Relaxed structures from a DFT study of these cases:
- MoO2Cl2 adsorbed on a full inhibitor layer of bis(dimethylamino)dimethylsilane (bound by SiMe2(NMe2)2 → SiC4H12N* + C2H6N*; 1.3 per nm²) on bare C54-TiSi2(001)
- the reaction MoO2Cl2 → MoO2Cl* + Cl* at a full inhibitor layer of bis(dimethylamino)dimethylsilane (bound by SiMe2(NMe2)2 → SiC4H12N* + C2H6N*; 1.3 per nm²) on bare C54-TiSi2(001)
- MoO2Cl2 adsorbed on a full inhibitor layer of bis(dimethylamino)dimethylsilane (bound by SiMe2(NMe2)2 → SiC4H12N* + C2H6N*; 1.3 per nm²), less one molecule per cell, on bare C54-TiSi2(001)
- the reaction MoO2Cl2 → MoO2Cl* + Cl* at a full inhibitor layer of bis(dimethylamino)dimethylsilane (bound by SiMe2(NMe2)2 → SiC4H12N* + C2H6N*; 1.3 per nm²), less one molecule per cell, on bare C54-TiSi2(001)

They can include metastable forms and reference structures, such as a clean host or a free molecule. Learned potentials proposed many of the starting structures, and made any amorphous part.

A slab (C6Cl2H18MoN2O2Si65Ti32), relaxed in r2SCAN+rVV10 with the first 48 atoms held:
128
Lattice="12.5473 0 0 -1.763 12.492 0 0 0 22.5" pbc="T T F"
Si 4.962 0.254 6
Ti 2.242 0.781 6
Si 12.07 1.307 6
Si 9.447 1.816 6
Ti 6.727 2.342 6
Si 4.008 2.869 6
Si 1.384 3.377 6
Ti 11.212 3.904 6
Si 8.493 4.43 6
Si 5.869 4.939 6
Ti 3.15 5.465 6
Si 0.43 5.992 6
Si 10.354 6.5 6
Ti 7.634 7.027 6
Si 4.915 7.553 6
Si 2.292 8.062 6
Ti -0.428 8.588 6
Si 9.4 9.115 6
Si 6.776 9.623 6
Ti 4.057 10.15 6
Si 1.338 10.676 6
Si -1.286 11.184 6
Ti 8.542 11.711 6
Si 5.822 12.238 6
Ti 0 0 8.127
Si 9.828 0.527 8.127
Si 7.204 1.035 8.127
Ti 4.485 1.562 8.127
Si 1.765 2.088 8.127
Si 11.689 2.596 8.127
Ti 8.97 3.123 8.127
Si 6.25 3.65 8.127
Si 3.627 4.158 8.127
Ti 0.907 4.684 8.127
Si 10.735 5.211 8.127
Si 8.112 5.719 8.127
Ti 5.392 6.246 8.127
Si 2.673 6.773 8.127
Si 0.049 7.281 8.127
Ti 9.877 7.808 8.127
Si 7.158 8.334 8.127
Si 4.534 8.842 8.127
Ti 1.815 9.369 8.127
Si -0.905 9.896 8.127
Si 9.019 10.404 8.127
Ti 6.299 10.931 8.127
Si 3.58 11.457 8.127
Si 0.956 11.965 8.127
Si 8.027 2.112 10.249
Si 9.895 4.159 10.233
Si 8.942 6.767 10.237
Si 10.811 8.836 10.238
Si 7.204 11.981 10.248
Ti 6.29 0.003 10.263
Si 3.578 0.509 10.287
Si 0.934 1.043 10.312
Ti 10.752 1.556 10.349
Si 5.378 2.625 10.296
Ti 2.685 3.132 10.298
Si 0.008 3.632 10.296
Ti 7.193 4.683 10.277
Si 4.488 5.164 10.274
Si 1.821 5.756 10.294
Ti 11.646 6.256 10.286
Si 6.299 7.284 10.299
Ti 3.616 7.798 10.276
Si 0.922 8.311 10.327
Ti 8.1 9.374 10.33
Si 5.382 9.882 10.279
Si 2.709 10.432 10.287
Ti -0.001 10.947 10.269
Si 9.858 11.481 10.261
Si 5.75 1.362 12.339
Si 10.226 3.008 12.314
Si 4.157 6.383 12.309
Si 8.611 7.893 12.344
Si 3.177 9.231 12.305
Ti 10.269 10.138 12.328
Si 5.037 11.112 12.337
Ti 8.429 0.793 12.35
Si 3.184 1.676 12.353
Si 7.656 3.297 12.36
Si 2.201 4.558 12.375
Si -0.372 4.872 12.359
Ti 9.433 5.461 12.359
Si 6.718 6.05 12.38
Si 11.156 7.688 12.354
Si 0.398 9.637 12.374
Si 7.605 10.887 12.367
Si -0.559 12.262 12.371
Ti 2.267 11.665 12.546
Si 11.176 0.221 12.594
Ti 0.478 2.381 12.566
Ti 5.838 8.578 12.568
Ti 4.923 3.896 12.664
Ti 1.449 7.127 12.656
O 1.723 7.431 14.464
Mo 1.479 9.323 14.488
N 4.864 3.868 14.611
Si 11.444 0.961 14.827
N 0.262 2.204 14.818
H 5.679 1.936 14.905
H 3.972 5.78 14.877
Cl 5.807 8.627 14.851
Cl 2.601 11.447 14.964
H 1.794 0.734 15.056
H 11.55 3.898 15.099
H 2.327 2.413 15.238
H 9.548 2.621 15.181
O -0.032 9.648 15.222
C 1.516 1.71 15.448
H 0.724 4.197 15.362
C 5.367 2.812 15.473
C -0.082 3.473 15.506
C 4.408 4.966 15.454
H -1.522 11.423 15.506
H 9.133 0.963 15.624
C 9.931 1.716 15.652
H 9.312 11.308 15.912
C 10.169 11.989 15.877
H 5.24 5.375 16.043
H 6.229 3.167 16.057
H 4.598 2.494 16.191
H 3.645 4.612 16.162
H 1.39 1.632 16.534
H -0.214 3.304 16.58
H 10.124 1.931 16.707
H 10.384 12.293 16.906

A slab (C6Cl2H18MoN2O2Si65Ti32), relaxed in r2SCAN+rVV10 with the first 48 atoms held:
128
Lattice="12.5473 0 0 -1.763 12.492 0 0 0 22.5" pbc="T T F"
Si 4.962 0.254 6
Ti 2.242 0.781 6
Si 12.07 1.307 6
Si 9.447 1.816 6
Ti 6.727 2.342 6
Si 4.008 2.869 6
Si 1.384 3.377 6
Ti 11.212 3.904 6
Si 8.493 4.43 6
Si 5.869 4.939 6
Ti 3.15 5.465 6
Si 0.43 5.992 6
Si 10.354 6.5 6
Ti 7.634 7.027 6
Si 4.915 7.553 6
Si 2.292 8.062 6
Ti -0.428 8.588 6
Si 9.4 9.115 6
Si 6.776 9.623 6
Ti 4.057 10.15 6
Si 1.338 10.676 6
Si -1.286 11.184 6
Ti 8.542 11.711 6
Si 5.822 12.238 6
Ti 0 0 8.127
Si 9.828 0.527 8.127
Si 7.204 1.035 8.127
Ti 4.485 1.562 8.127
Si 1.765 2.088 8.127
Si 11.689 2.596 8.127
Ti 8.97 3.123 8.127
Si 6.25 3.65 8.127
Si 3.627 4.158 8.127
Ti 0.907 4.684 8.127
Si 10.735 5.211 8.127
Si 8.112 5.719 8.127
Ti 5.392 6.246 8.127
Si 2.673 6.773 8.127
Si 0.049 7.281 8.127
Ti 9.877 7.808 8.127
Si 7.158 8.334 8.127
Si 4.534 8.842 8.127
Ti 1.815 9.369 8.127
Si -0.905 9.896 8.127
Si 9.019 10.404 8.127
Ti 6.299 10.931 8.127
Si 3.58 11.457 8.127
Si 0.956 11.965 8.127
Si 8.045 2.093 10.244
Si 9.904 4.155 10.241
Ti 11.661 6.259 10.237
Ti -0.031 10.961 10.208
Si 7.226 11.968 10.249
Si 3.56 0.506 10.263
Si 0.937 1.048 10.339
Ti 10.769 1.548 10.336
Si 5.373 2.617 10.295
Ti 2.68 3.134 10.316
Si -0.01 3.676 10.338
Ti 7.192 4.68 10.3
Si 4.487 5.161 10.263
Si 1.829 5.759 10.291
Si 8.945 6.757 10.251
Si 6.306 7.293 10.275
Ti 3.612 7.801 10.267
Si 0.868 8.375 10.312
Si 10.813 8.796 10.281
Ti 8.105 9.357 10.327
Si 5.341 9.906 10.331
Si 2.701 10.475 10.26
Si 9.858 11.456 10.269
Ti 4.528 12.483 10.299
Si 5.813 1.394 12.346
Si 3.223 1.666 12.337
Si 10.299 2.993 12.319
Si 7.707 3.256 12.348
Si 4.125 6.368 12.281
Si 3.045 9.105 12.285
Ti 8.472 0.784 12.351
Si 2.132 4.584 12.397
Si -0.42 5.086 12.447
Ti 9.439 5.436 12.389
Si 6.72 6.131 12.364
Si 11.276 7.499 12.432
Si 8.694 7.897 12.36
Si 0.407 9.767 12.366
Ti 10.313 10.114 12.359
Si 7.593 10.852 12.368
Si -0.488 12.182 12.391
Si 11.209 0.196 12.549
Ti 1.426 7.135 12.529
Ti 5.804 8.587 12.484
Si 5.065 11.165 12.512
Ti 0.459 2.402 12.587
Ti 4.92 3.893 12.646
Ti 2.269 11.643 12.593
O 2.539 8.292 13.809
Mo 3.688 9.918 14.39
O 2.657 11.464 14.433
N 4.926 3.838 14.594
Si 11.535 0.913 14.79
N 0.304 2.202 14.822
H 5.234 1.762 14.91
H 4.477 5.899 14.874
Cl 5.86 8.836 14.867
H 1.919 0.815 15.032
H 11.517 3.837 15.109
H 2.351 2.518 15.245
H 9.572 2.457 15.214
C 1.583 1.764 15.442
H 0.674 4.201 15.398
C 4.722 5.005 15.446
H -1.308 11.436 15.355
C 5.255 2.708 15.45
C -0.104 3.444 15.522
H 9.243 0.77 15.621
C 10.002 1.561 15.662
H 9.535 11.18 15.768
C 10.348 11.914 15.767
H 6.255 2.832 15.891
H 5.623 5.22 16.037
H 3.902 4.823 16.156
H 4.545 2.635 16.286
H 1.464 1.66 16.526
H -0.239 3.255 16.593
Cl 3.159 9.372 16.631
H 10.193 1.761 16.72
H 10.554 12.171 16.81

A slab (C6Cl2H18MoN2O2Si65Ti32), relaxed in r2SCAN+rVV10 with the first 48 atoms held:
128
Lattice="12.5473 0 0 -1.763 12.492 0 0 0 22.5" pbc="T T F"
Si 4.962 0.254 6
Ti 2.242 0.781 6
Si 12.07 1.307 6
Si 9.447 1.816 6
Ti 6.727 2.342 6
Si 4.008 2.869 6
Si 1.384 3.377 6
Ti 11.212 3.904 6
Si 8.493 4.43 6
Si 5.869 4.939 6
Ti 3.15 5.465 6
Si 0.43 5.992 6
Si 10.354 6.5 6
Ti 7.634 7.027 6
Si 4.915 7.553 6
Si 2.292 8.062 6
Ti -0.428 8.588 6
Si 9.4 9.115 6
Si 6.776 9.623 6
Ti 4.057 10.15 6
Si 1.338 10.676 6
Si -1.286 11.184 6
Ti 8.542 11.711 6
Si 5.822 12.238 6
Ti 0 0 8.127
Si 9.828 0.527 8.127
Si 7.204 1.035 8.127
Ti 4.485 1.562 8.127
Si 1.765 2.088 8.127
Si 11.689 2.596 8.127
Ti 8.97 3.123 8.127
Si 6.25 3.65 8.127
Si 3.627 4.158 8.127
Ti 0.907 4.684 8.127
Si 10.735 5.211 8.127
Si 8.112 5.719 8.127
Ti 5.392 6.246 8.127
Si 2.673 6.773 8.127
Si 0.049 7.281 8.127
Ti 9.877 7.808 8.127
Si 7.158 8.334 8.127
Si 4.534 8.842 8.127
Ti 1.815 9.369 8.127
Si -0.905 9.896 8.127
Si 9.019 10.404 8.127
Ti 6.299 10.931 8.127
Si 3.58 11.457 8.127
Si 0.956 11.965 8.127
Si 8.041 2.097 10.249
Si 9.884 4.167 10.238
Ti 11.635 6.243 10.197
Si 6.309 7.293 10.245
Si 5.368 9.883 10.245
Ti 6.285 0 10.302
Si 3.577 0.527 10.273
Si 0.903 1.092 10.272
Si 5.372 2.652 10.281
Ti 2.683 3.157 10.292
Si -0.007 3.677 10.323
Ti 7.189 4.691 10.315
Si 4.459 5.208 10.295
Si 1.825 5.756 10.283
Si 8.935 6.797 10.27
Ti 3.604 7.819 10.295
Si 0.897 8.265 10.263
Si 10.835 8.806 10.317
Ti 8.091 9.366 10.292
Si 2.717 10.376 10.34
Ti 0.014 10.95 10.287
Si 9.873 11.441 10.311
Si 7.253 11.933 10.271
Ti 10.751 1.541 10.355
Ti 8.459 0.755 12.341
Si 5.741 1.437 12.325
Si 3.199 1.715 12.336
Si 10.28 3.026 12.319
Si 6.7 6.159 12.347
Si 0.416 9.563 12.31
Si 5.034 11.028 12.333
Si -0.526 12.393 12.3
Si 7.702 3.233 12.363
Si 2.142 4.558 12.368
Si -0.45 5.03 12.384
Ti 9.402 5.471 12.378
Si 4.137 6.468 12.354
Si 11.238 7.429 12.376
Si 8.686 8.044 12.404
Ti 5.868 8.592 12.386
Si 7.657 10.758 12.421
Si 3.2 9.192 12.505
Ti 10.475 10.139 12.547
Ti 2.252 11.701 12.489
Si 11.18 0.187 12.599
Ti 0.452 2.405 12.57
Ti 1.348 7.108 12.619
Ti 4.907 3.923 12.651
O -0.485 9.904 13.832
Mo 1.404 9.325 14.424
O 1.505 7.469 14.467
N 4.865 3.903 14.601
Si 11.48 0.938 14.83
N 0.257 2.226 14.807
H 5.816 2.03 14.883
H 3.825 5.732 14.89
Cl 2.421 11.545 14.875
H 1.836 0.805 15.038
H 11.495 3.884 15.087
H 2.318 2.501 15.205
H 9.538 2.537 15.183
C 1.531 1.774 15.427
H 0.658 4.233 15.35
C 5.418 2.865 15.458
C -0.126 3.486 15.494
C 4.313 4.943 15.459
H -1.382 11.475 15.523
H 9.172 0.87 15.638
C 9.947 1.646 15.659
H 9.464 11.265 15.923
C 10.278 11.996 15.886
H 4.651 2.471 16.14
H 6.23 3.269 16.081
H 3.569 4.52 16.149
H 5.103 5.397 16.074
H 1.42 1.696 16.514
H -0.251 3.313 16.568
H 10.135 1.873 16.713
Cl 0.631 9.481 16.664
H 10.473 12.315 16.914

A slab (C6Cl2H18MoN2O2Si65Ti32), relaxed in r2SCAN+rVV10 with the first 48 atoms held:
128
Lattice="12.5473 0 0 -1.763 12.492 0 0 0 22.5" pbc="T T F"
Si 4.962 0.254 6
Ti 2.242 0.781 6
Si 12.07 1.307 6
Si 9.447 1.816 6
Ti 6.727 2.342 6
Si 4.008 2.869 6
Si 1.384 3.377 6
Ti 11.212 3.904 6
Si 8.493 4.43 6
Si 5.869 4.939 6
Ti 3.15 5.465 6
Si 0.43 5.992 6
Si 10.354 6.5 6
Ti 7.634 7.027 6
Si 4.915 7.553 6
Si 2.292 8.062 6
Ti -0.428 8.588 6
Si 9.4 9.115 6
Si 6.776 9.623 6
Ti 4.057 10.15 6
Si 1.338 10.676 6
Si -1.286 11.184 6
Ti 8.542 11.711 6
Si 5.822 12.238 6
Ti 0 0 8.127
Si 9.828 0.527 8.127
Si 7.204 1.035 8.127
Ti 4.485 1.562 8.127
Si 1.765 2.088 8.127
Si 11.689 2.596 8.127
Ti 8.97 3.123 8.127
Si 6.25 3.65 8.127
Si 3.627 4.158 8.127
Ti 0.907 4.684 8.127
Si 10.735 5.211 8.127
Si 8.112 5.719 8.127
Ti 5.392 6.246 8.127
Si 2.673 6.773 8.127
Si 0.049 7.281 8.127
Ti 9.877 7.808 8.127
Si 7.158 8.334 8.127
Si 4.534 8.842 8.127
Ti 1.815 9.369 8.127
Si -0.905 9.896 8.127
Si 9.019 10.404 8.127
Ti 6.299 10.931 8.127
Si 3.58 11.457 8.127
Si 0.956 11.965 8.127
Si 8.034 2.099 10.246
Si 9.895 4.153 10.228
Ti 11.636 6.254 10.226
Si 8.957 6.748 10.217
Si 7.223 11.989 10.236
Ti 6.303 0 10.261
Si 3.578 0.496 10.278
Si 0.93 1.047 10.302
Ti 10.765 1.55 10.344
Si 5.378 2.617 10.3
Ti 2.684 3.137 10.304
Si -0.003 3.661 10.309
Ti 7.188 4.672 10.274
Si 4.475 5.186 10.277
Si 1.815 5.761 10.288
Si 6.298 7.285 10.288
Ti 3.611 7.813 10.283
Si 0.9 8.321 10.315
Si 10.813 8.832 10.276
Ti 8.095 9.37 10.34
Si 5.373 9.889 10.276
Si 2.718 10.422 10.314
Ti 0.005 10.939 10.296
Si 9.869 11.463 10.308
Si 5.766 1.357 12.348
Si 3.168 1.667 12.339
Si 10.239 2.995 12.306
Si 4.127 6.411 12.317
Si 8.58 7.846 12.295
Si 7.603 10.901 12.328
Ti 8.44 0.778 12.357
Si 7.655 3.268 12.353
Si 2.178 4.57 12.365
Si -0.443 4.973 12.354
Ti 9.409 5.449 12.353
Si 6.682 6.042 12.36
Si 11.145 7.541 12.354
Si 3.268 9.196 12.388
Si 0.337 9.567 12.39
Si 5.039 11.112 12.355
Si -0.635 12.292 12.368
Ti 10.246 10.099 12.542
Ti 0.465 2.417 12.554
Ti 4.911 3.903 12.647
Ti 5.898 8.581 12.555
Si 11.179 0.304 12.681
Ti 1.365 7.096 12.671
Ti 2.255 11.658 12.65
Mo 1.802 9.384 14.218
O 1.497 7.518 14.485
O 2.113 11.248 14.471
N 4.848 3.887 14.597
N 0.322 2.434 14.785
Cl 6.06 8.644 14.822
Cl 9.854 9.714 14.755
Si 11.483 1.214 14.902
H 5.576 1.92 14.906
H 4.016 5.824 14.866
H 1.856 0.954 15.007
H 2.406 2.637 15.093
H 9.616 2.95 15.089
H 11.652 4.16 15.074
H 0.837 4.426 15.282
C 1.602 1.948 15.369
C 4.442 5.003 15.441
C 5.33 2.823 15.464
C 0.021 3.72 15.459
H 9.151 1.342 15.64
C 9.97 2.071 15.626
H 6.229 3.146 16.01
H 5.297 5.396 16.008
H -1.455 11.889 15.997
C 12 0.022 16.243
H 4.572 2.559 16.215
H 3.685 4.676 16.169
H 1.53 1.917 16.462
H -0.082 3.567 16.54
H 9.402 11.853 16.478
H 10.163 2.352 16.665
H 12.232 0.61 17.137
